Al1 Li1 Po2 (space group I$\bar{4}$2d) by r2SCAN+rVV10 => absolute value of eQV_zz/h at the aluminum nucleus 0.685 MHz, highest Al NQR frequency 0.205 MHz, EFG V$_{zz}$ (Po) -64.7 ×10²¹ V/m², EFG asymmetry (Po) 0.71
Ba3 Mn1 Nb2 O9 (space group P$\bar{3}$m1) by r2SCAN+U => absolute value of eQV_zz/h at the niobium nucleus 8.15 MHz, highest Nb NQR frequency 1.36 MHz